{"formula": "InAl2As2Bi", "sg": "P3m1", "xc": "PET-OMAD-S (machine-learned potential)", "K0 [GPa]": 52}
{"formula": "NiAs-type PtSn", "case": "ε_[0001] = -1.5%, uniaxial", "xc": "r2SCAN", "average DOS within approximately ±0.2 eV of the Fermi level [states/eV per atom]": 0.346, "⟨vF⟩ [10⁵ m/s]": 10.64, "E_strained − E_unstrained [meV/atom]": 4.050, "uniaxial stress σ (positive in tension) [GPa]": -4.135}
{"formula": "germanium carbide", "sg": "#194", "xc": "PET-OMat-S+D3(BJ) (machine-learned potential)", "E_f [eV per atom]": 0.84}
{"formula": "Sb2STe2", "sg": "#160", "case": "(0001) in-plane biaxial strain of +0.75%", "xc": "LDA", "computed Eg^dir [eV]": 0.425}
{"formula": "bcc niobium", "xc": "GFN1-xTB (tight binding)", "longitudinal sound speed in the polycrystalline material [km s⁻¹]": 4.272, "shear sound speed (polycrystalline) [km s⁻¹]": 2.098, "ΘD (elastic) [K]": 262.5, "expt.": "longitudinal speed of sound = 4.92 km/s (polycrystal, 293 K), transverse speed of sound = 2100 m/s (bcc), Debye temperature = 265 K (bcc)"}
{"formula": "HfWO5", "sg": "Pmc21", "xc": "PBE", "remark": "doubtful", "hole eff. mass (directional harmonic avg.) [m_e]": 5.573}
{"formula": "ScInAl2N4", "sg": "#82", "case": "(001) in-plane biaxial strain of -3%", "xc": "GW (G₀W₀@PBE)", "computed band gap [eV]": 3.61}
{"formula": "Hf2TiCN2", "sg": "P3m1", "case": "+0.5% biaxial strain in the (11-20) plane", "xc": "PBE", "computed band gap [eV]": 0.00}